First-principles data

N12 predicts that Ir<sub>4</sub>P<sub>3</sub>N<sub>5</sub> in P1 has a mixing energy relative to IrN<sub>2</sub> and IrP<sub>2</sub> in the P21/c structure of 65.24 meV/atom.
AM05 gives Ir2P3N in P21 (remark: doubtful: it includes the strain energy of another functional's geometry) a mixing energy relative to IrN<sub>2</sub> and IrP<sub>2</sub> in the P21/c structure of 161.2 meV/atom.